First-principles data

Formula, Symmetry, Functional, Result, lab value
MgRu2Sb, Fm-3m, DFT (r2SCAN), mass density 9.47 g/cc; E_compound − E_competing phases 39 meV per atom; cohesive energy 4.45 eV atom⁻¹; density of states at the Fermi energy 0.35 per eV per atom, -
Rh₃Be, No. 123, DFT (r2SCAN), mass density 10.83 g/cc; E_compound − E_competing phases 32 meV per atom; density of states at the Fermi energy 1.02 per eV per atom, -
Ti2NiRuBe4, P4/mmm, DFT (PBE), mass density 5.50 g/cc; E_compound − E_competing phases 94 meV per atom; cohesive energy 4.94 eV atom⁻¹; density of states at the Fermi energy 0.40 per eV per atom, -
LiMgF₃, No. 161, DFT (r2SCAN), mass density 2.97 g/cc; E_compound − E_competing phases 13 meV per atom; cohesive energy 4.74 eV atom⁻¹, -
CrTeCl, No. 156, r2SCAN+rVV10, mass density 4.81 g/cc; E_compound − E_competing phases 19 meV per atom; cohesive energy 3.46 eV atom⁻¹, -
SrGaSn, No. 186, DFT (PBE), mass density 5.18 g/cc; E_compound − E_competing phases 24 meV per atom; cohesive energy 2.99 eV atom⁻¹; density of states at the Fermi energy 0.30 per eV per atom, -
CaCu₂Zn₃, No. 191, DFT (PBEsol), mass density 6.37 g/cc; density of states at the Fermi energy 0.42 per eV per atom, -
RbGaBr₃, No. 14, r2SCAN+rVV10, mass density 3.76 g/cc; E_compound − E_competing phases -21 meV per atom; cohesive energy 3.05 eV atom⁻¹, -
Au₄Tl₃, No. 166, DFT (r2SCAN), mass density 14.52 g/cc; E_compound − E_competing phases 27 meV per atom; cohesive energy 2.87 eV atom⁻¹; density of states at the Fermi energy 0.31 per eV per atom, -
Y2InSi2, P4/mbm, DFT (r2SCAN), mass density 5.32 g/cc; E_compound − E_competing phases 7 meV per atom; cohesive energy 4.74 eV atom⁻¹; density of states at the Fermi energy 0.31 per eV per atom, -
TcRh₂, No. 166, DFT (r2SCAN), mass density 12.14 g/cc; E_compound − E_competing phases 82 meV per atom; cohesive energy 5.81 eV atom⁻¹; density of states at the Fermi energy 1.00 per eV per atom, -
KY(CO3)F2, Pm, BEEF-vdW, mass density 2.86 g/cc, -
Tb₂Cd₃Si₃O₁₂, No. 230, DFT (PBEsol), mass density 6.34 g/cc, -
RbScBr₃, No. 194, r2SCAN+rVV10, mass density 4.03 g/cc; E_compound − E_competing phases 0 meV per atom; cohesive energy 3.78 eV atom⁻¹; density of states at the Fermi energy 0.39 per eV per atom, -
Mg2AuGa3, R-3m, DFT (r2SCAN), mass density 6.95 g/cc; E_compound − E_competing phases 141 meV per atom; cohesive energy 2.72 eV atom⁻¹; density of states at the Fermi energy 0.32 per eV per atom, -
Cs₂Pd₃S₄, No. 69, r2SCAN+rVV10, mass density 5.08 g/cc; E_compound − E_competing phases -81 meV per atom; cohesive energy 3.92 eV atom⁻¹, Cs2Pd3S4 (C2/m): density 5.07 g/cm³ (X-ray)